First-principles data

According to PBE, TiO2 in P42/nmc has an electron band mass of 0.78 mₑ. In experiments on TiO2 (anatase, I41/amd), the electron mass is 1 m_e (single crystal).

At the rev-vdW-DF2 level, ordered W0.25Mo0.75Te2 in Imm2 (ε_[010] = +1.2%, uniaxial) (remark: doubtful: the k-mesh, or the interpolation on it, may be too coarse) shows an electron band mass of 0.49 mₑ.

At the PBE level, ordered Mo0.5W0.5SSe in P-6m2 shows an electron band mass of 0.64 mₑ.

According to PBE+D3(BJ), ZnSiN2 in R-3m has an electron band mass of 0.43 mₑ.

At the rev-vdW-DF2 level, SnGeO3 in C2/m (+0.75% (001) biaxial strain) shows an electron band mass of 0.43 mₑ.

At the PBE level, Ba3Sn2O7 in I4/mmm shows an electron band mass of 0.34 mₑ.

According to LDA, Zn2SrP2 in P-3m1 has an electron band mass of 0.31 mₑ.

According to PBEsol, Al6GaNAs6 in Cm (remark: doubtful) has an electron band mass of 0.11 mₑ.

According to PBEsol, spinel MgRh2O4 in Fd-3m has an electron band mass of 0.58 mₑ.

According to PBE, Al2O3 in Pnma has an electron band mass of 0.35 mₑ.

At the LDA level, ordered In0.2Ga0.4Al0.4P in Imm2 shows an electron band mass of 0.34 mₑ.

At the GFN1-xTB (tight binding) level, ordered Hf0.25Ti0.75O2 in C2/m (remark: doubtful) shows an electron band mass of 1.30 mₑ.

According to PBEsol, AgAu3O2 in R-3m (+1.5% biaxial strain in the (0001) plane) (remark: doubtful) has an electron band mass of 0.82 mₑ.

According to PBEsol, CaPb2I6 in P3m1 has an electron band mass of 0.34 mₑ.

According to LDA, ordered Ba0.5Ca0.5HfO3 in P4mm has an electron band mass of 0.55 mₑ.

At the PBEsol level, SnGe6SeTe6 in Cm (ε_[100] = +3%, uniaxial) shows an electron band mass of 0.24 mₑ.